DFT results

K₂AlRhSeS₃ in Cm, (1,1) superlattice; DFT (PBEsol); Hill shear modulus 36.34 GPa; polycrystalline Young's modulus (Hill) 90.96 GPa; highest phonon frequency at q = 0 for the cell used in the calculation 362.0 cm^-1; Poisson's ratio (Hill) 0.252; longitudinal sound speed in the polycrystalline material 5.324 km/s; polycrystalline transverse sound velocity 3.068 km/s